[r2SCAN meta-GGA] LiCuS [P63/mmc]: crystallographic density Dx = 3.841 g/cc, average nearest-neighbor distance = 2.421 Å, a = 3.852 Å, c-axis lattice parameter = 6.901 Å, average distance from the Li site to its 12 nearest neighbors = 2.815 Å
[r2SCAN meta-GGA] orthorhombic titanium niobium germanide Ti2NbGe6 [C222]: crystallographic density Dx = 7.249 g/cc, average nearest-neighbor distance = 2.662 Å, a = 4.938 Å, b = 8.538 Å, c-axis lattice parameter = 6.784 Å, average distance from the Nb site to its 10 nearest neighbors = 2.787 Å
[DFT (PBEsol)] cubic vanadium iron antimonide VFeSb [F-43m], -1.6% biaxial strain in the (001) plane: crystallographic density Dx = 8.263 g/cc, average nearest-neighbor distance = 2.462 Å, minimum first-shell distance around V = 2.462 Å, first-shell V bond distance (max.) = 2.462 Å, lattice strain perpendicular to the (001) planes = 1.251 %
[r2SCAN meta-GGA] triclinic ordered BeZn0.25Cd0.75Se2 [P1]: crystallographic density Dx = 5.141 g/cc, average nearest-neighbor distance = 2.328 Å, a = 6.461 Å, b = 6.741 Å, c-axis lattice parameter = 7.939 Å, average distance from Zn to its 4 nearest neighbors = 2.483 Å
[r2SCAN meta-GGA] Hg2MgSeTe2 [Cm]: crystallographic density Dx = 6.434 g/cc, average nearest-neighbor distance = 2.689 Å, a = 14.96 Å, b = 4.550 Å, c-axis lattice parameter = 6.353 Å, ∠(a, c) of the conventional cell = 115.0 degrees
[r2SCAN meta-GGA] orthorhombic ordered Cd0.25Zn0.75Se [Pmm2]: crystallographic density Dx = 5.371 g/cc, average nearest-neighbor distance = 2.479 Å, a = 4.073 Å, b = 8.188 Å, c-axis lattice parameter = 5.789 Å, average distance from the Se site to its 4 nearest neighbors = 2.505 Å
[r2SCAN meta-GGA] orthorhombic Nb3Mo intermetallic [Cmcm]: crystallographic density Dx = 8.990 g/cc, average nearest-neighbor distance = 2.779 Å, a = 6.525 Å, b = 9.052 Å, c-axis lattice parameter = 4.686 Å, d_avg (Nb site to first-shell neighbours) = 2.911 Å
[r2SCAN meta-GGA] monoclinic ordered SiSe0.5S1.5 [C2]: crystallographic density Dx = 2.743 g/cc, average nearest-neighbor distance = 2.162 Å, a = 10.36 Å, b = 5.587 Å, c-axis lattice parameter = 5.697 Å, ∠(a, c) of the conventional cell = 121.8 degrees